Computed values

With PET-OMat-S (machine-learned potential), we obtain for SnHf5N8 in F-43m a formation energy of -1.4 eV per atom.
Calculations on MnS2 in Pnma with PET-OMat-S (machine-learned potential) (remark: doubtful: it relaxed to a cell whose proportions differ from the given one's by over 8%) yield a formation energy of -0.5 eV per atom. As measured, MnS2 (hauerite, Pa-3) has a formation enthalpy of -223.8 kJ/mol, or -0.7732 eV/atom (298 K).
Calculations on rhombohedral LiHTaNbO₆ in R3, rhombohedral with GGA-PBE yield a formation energy of -2.3 eV per atom.
With r²SCAN+rVV10, we obtain for tetragonal BaSc₂HfO₆ (barium scandium hafnium oxide) in P4/mmm, tetragonal (remark: doubtful: it includes the strain energy of another functional's geometry) a formation energy of -3.2 eV per atom.
Calculations on rock-salt NbN with GGA-PBEsol yield a formation energy of -1.2 eV per atom. As measured, NbN (phase not stated) has a formation enthalpy of -56.2 kcal/mol (298 K).
With GGA-PBEsol, we obtain for orthorhombic Co-Ni-Cu-Al compound CoNi₂CuAl₄ in Pmmm, orthorhombic a formation energy of -0.5 eV per atom.
With GGA-PBE, we obtain for trigonal Nb₅TiN₆ (niobium titanium nitride) in P3̄m1, trigonal a formation energy of -1.1 eV per atom.
Calculations on rhombohedral ordered LiTa₀.₅Nb₀.₅O₃ in R3, rhombohedral with r²SCAN (remark: doubtful: it includes the strain energy of another functional's geometry) yield a formation energy of -2.8 eV per atom.
With rev-vdW-DF2, we obtain for monoclinic ordered WTaSe₀.₅Te₃.₅ in Pm, monoclinic a formation energy of -0.2 eV per atom.
Calculations on orthorhombic LiTa₂O₅ (lithium tantalum oxide) in Pnma, orthorhombic with TPSS (remark: doubtful: it includes the strain energy of another functional's geometry) yield a formation energy of -2.5 eV per atom.
With rSCAN, we obtain for FePtMn2 in F-43m (remark: doubtful: it includes the strain energy of another functional's geometry) a formation energy of -0.1 eV per atom.
With GGA-PBEsol, we obtain for orthorhombic ordered BiSc₂In₀.₅Ga₀.₅N₄ in Cmmm, orthorhombic a formation energy of -0.7 eV per atom.
With GGA-PBEsol, we obtain for orthorhombic Ta-Mo-Ir-Co compound TaMoIr₃Co₃ in Amm2, orthorhombic a formation energy of -0.3 eV per atom.
With MACE-MPA-0 (machine-learned potential), we obtain for triclinic BiSbAs₂O₁₀ in P1̄, triclinic a formation energy of -1.2 eV per atom.
With MACE-MPA-0 (machine-learned potential), we obtain for cubic Sr₂OsGaO₆ (strontium osmium gallium oxide) in Fm3̄m, cubic (remark: not the ground state) a formation energy of -2.2 eV per atom.
Calculations on orthorhombic SbI₄ in Imma, orthorhombic with GGA-PBE (remark: doubtful: it includes the strain energy of another functional's geometry) yield a formation energy of -0.4 eV per atom.